Computed values

1. W5Mo4Fe (P4/mmm): MS-PBEl density of states within about 0.2 eV of the Fermi energy 0.487 states/eV per atom, spin polarization near the Fermi level -4.54 %, largest atomic spin magnetic moment 2.012 μ_B
2. In2AlSb3 (I4/mmm, #139), [110] axis strained uniaxially by +3%: rVV10 density of states within about 0.2 eV of the Fermi energy 0.614 states/eV per atom
3. ZrTi5C4 (P3m1): DFT (r2SCAN) density of states within about 0.2 eV of the Fermi energy 0.295 states/eV per atom
4. MnP-type palladium monosilicide (Pnma, #62): DFT-PBEsol density of states within about 0.2 eV of the Fermi energy 0.238 states/eV per atom
5. CaCu (Pm-3m, #221): hybrid DFT (HSE06) density of states within about 0.2 eV of the Fermi energy 0.744 states/eV per atom, mean Fermi speed 6.324 10⁵ m/s, Voigt–Reuss–Hill shear modulus 17.55 GPa, Hill Young's modulus EH 45.03 GPa, single-crystal elastic constant C11 60.17 GPa, single-crystal elastic constant C12 21.80 GPa
6. NiAgCu6 (Pmm2, #25), +2% equibiaxial strain in (010), other strain components zero: SG4 density of states within about 0.2 eV of the Fermi energy 0.412 states/eV per atom
7. TaPCl (Cm, #8), +2% equibiaxial strain in (001), other strain components zero: DFT (r2SCAN) density of states within about 0.2 eV of the Fermi energy 0.244 states/eV per atom
8. YGe2 (I41/amd, #141), in the unit cell of YSi2: r²SCAN+SOC density of states within about 0.2 eV of the Fermi energy 0.350 states/eV per atom